Calculated properties

HfCp(NMe2)3 adsorbed on Si0.5Ge0.5(100), with OH on each dimer's Si and H on its Ge, on alternate sides of the row, coverage 0.82 per nm², intact by r2SCAN+rVV10 (remark: one random arrangement of the alloy) → shortest bond from adsorbate Hf to surface H 2.76 Å, shortest hydrogen bond (O-H···N, from the surface's H to the acceptor) 1.58 Å, largest change in Hf-N bond length on adsorption 0.072 Å, largest change in C-N bond length on adsorption 0.018 Å, largest change in Hf-C bond length on adsorption -0.012 Å
α-cristobalite SiO2 cut along the (101) plane and hydroxylated to 4.9 Q³ Si–OH groups per nm², etch step (*O)SiF2(CH3) + HF(g) + NH3(g) → *OH + NH3(g) + SiF3(CH3)(g) (HF breaking the last Si-O back bond, with NH3 as the proton's relay), 1.63 nm² slab model by r2SCAN+rVV10 (remark: not checked against measurements) → reaction energy (from the separated reactants to the separated products) 0.01 eV, reaction energy (from the separated reactants to the separated products, at the best site found) -0.08 eV, reaction energy (from the separated reactants to the adsorbed products, before desorption) -1.23 eV, desorption energy of both gaseous products 1.24 eV
wurtzite GaN with Sr on 25% of the cation sites and Si on 25% of the cation sites, stress-free, one quasi-random Ga24Sr12Si12N48 cell by DFT (PBEsol) (remark: the same calculation in r2SCAN+rVV10 missed its lab check) → optical permittivity perpendicular to c 6.13, optical permittivity along c 6.18
YF3 (010) surface, reaction YI2* + F* + HI(g) → YI3* + HF(g) at a top Y atom (originally bonded to 8 F), A = 1.66 nm² per surface cell by r2SCAN+rVV10 (remark: not checked against measurements) → reaction energy of the ligand's uptake 0.25 eV
the aqueous cleavage of the Si-N bond of Si(NH2)3-NH2 (a cluster model of silicon nitride) by OH⁻, 1 further explicit water, etchant at 1 mol/L, associative path by r2SCAN-D4/SMD//B3LYP-D4 (remark: this method missed its lab check; a structure keeps a stray imaginary mode; with so few waters the separated reactants lie too high, so the etchant seems too reactive) → Gibbs energy of the reactant complex relative to the separated reactants (25 °C) 18.8 kJ/mol
clean β-Ga2O3(010) surface, surface O atom (bonded to H and 2 Ga; 0.1 Å below the adsorbate-free surface's top heavy atom) beside reacted H2S (split into SH (on Ga) and H (on O)), surface concentration Γ = 0.73 nm⁻² by r2SCAN on r2SCAN+rVV10 geometries (remark: the surface is metastable, as it has a lower form; other products may be lower) → Bader charge of O (ground state) -1.29 e, Bader charge of O (with the core hole, counting its charge) -0.80 e
amorphous GeSe network, reaction Ge-Ge + H2 → Ge-H + H-Ge of one molecule with one Ge-Ge bond, at one 2.52 Å bond picked as typical, with the attacked Ge bonded to 4 Ge, and the leaving Ge to 2 Se and 2 Ge at angles of 85°, 114° and 120° to the bond, at the transition state by r2SCAN+rVV10 (remark: a learned potential made the glass; other bonds change too; the highest of 3 saddles) → Bader charge of the attacked Ge 0.25 e, Bader charge of the leaving Ge 0.55 e, Bader charge of the molecule's attacking H 0.02 e, Bader charge of the transferred H -0.13 e
a bilayer of ZrSSe (Se-Zr-S from the bottom) on SnSe2 in AbC BaC stacking, sites lettered from the bottom, anions in capitals, strained to a common lattice by HSE06-D3(BJ) on r2SCAN+rVV10 geometries (remark: not checked against measurements) → electrostatic potential step (vacuum above minus below) 22.9 mV
zinc blende boron arsenide, Ti incorporated on the B sublattice (TiB), total magnetic moment 0 μB for q = +1 and 1 μB for q = 0, metastable configuration at q = 0 by DD-r2SCAN (remark: it has rearranged away from the named sites; such values missed their lab check) → relaxation energy (charge +1, from the geometry of charge 0) 0.20 eV, Huang Rhys factor (charge +1, from the geometry of charge 0) 11, effective phonon energy (charge +1, along the +1/0 configuration coordinate) 19 meV, relaxation energy (charge 0, from the geometry of charge +1) 0.13 eV, Huang Rhys factor (charge 0, from the geometry of charge +1) 8.4, effective phonon energy (charge 0, along the +1/0 configuration coordinate) 15 meV
a single Ni adatom on bare TiC(100) by r2SCAN+rVV10 (remark: this method missed its lab check on barriers) → hopping diffusion barrier in the easiest direction 0.156 eV
Mg3CdTe4 (space group P-43m), Nb incorporated on the Mg sublattice (NbMg), ordered phase of the alloy by HSE06 hybrid DFT (remark: a charge may not be stable) → highest stable charge 2 e
In adatom/4H-SiC(0001):H (one H on each outermost Si) by HSE06+D3(BJ)//r2SCAN+rVV10 (remark: the same calculation in r2SCAN+rVV10 missed its lab check on metal adatoms) → adsorption energy from the free atom (negative if bound) -0.572 eV
Si2H6* ⟶ SiH3SiH2* + H* on a 8.9 nm⁻² Cl-precovered, Si-terminated IrSi(011) surface (b < a < c), lateral cell area: 1.57 nm² by optB88-vdW//rev-vdW-DF2 (remark: not checked against measurements) → reaction energy (each species adsorbed separately) -1.12 eV
interstitial B in the subsurface of Si/Ti-terminated Ti5Si3(0001), B areal density 2.1 nm⁻², energetically preferred site between 2.15 and 4.3 Å deep by r2SCAN+rVV10 on rescaled rev-vdW-DF2 geometries (remark: the same calculation in rev-vdW-DF2 missed its lab check on pure metals; the slab may have a lower magnetic state) → absorption energy (B taken from gaseous BH3 minus 3/2 H2, negative if exothermic) -2.27 eV, energy relative to B on the surface -1.90 eV
free-standing Hf0.5Zr0.5O2 slab (parent phase: polar orthorhombic Pca21, orientation: (011), cation layers: 4), Ps along c, interleaved Hf and Zr atomic layers, H⁺(ads) on the negative surface and OH⁻(ads) on the positive, 1 each per 37 Å² cell by HSE06 on r2SCAN+rVV10 geometries (remark: not checked against measurements; the bare film is only metastable) → energy change from the bare film (per pair of charges put on the faces, taking up H2O, negative if favorable) -3.103 eV
amorphous In-Ga oxide (In:Ga = 1:5), Ga atom (bonded to 4 O; 3.87 Å from the defect) at interstitial H (charge +1; as a hydroxyl; nearest metals Ga at 2.3 Å, Ga at 2.5 Å, In at 2.5 Å, Ga at 2.6 Å and Ga at 3.0 Å) by HSE06 on r2SCAN geometries (remark: such values missed their lab check; a learned potential made the glass) → quadrupole coupling C_Q of ⁷¹Ga 25.7 MHz